Simulation summary

Q: What does optB86b-vdW give for a bilayer of WSiGeN4 (N-Ge-N-W-N-Si-N from the bottom) on MoSi2N4 in AbBcBbA CbBaBbC stacking (site letters run upward, cations lowercase and anions uppercase, layers constrained to equal in-plane lattice constants) (remark: not checked against measurements)?
A: The valence band edge referenced to the upper vacuum level is -4.919 eV and the vacuum-aligned CBM (top-side vacuum reference) is -3.377 eV.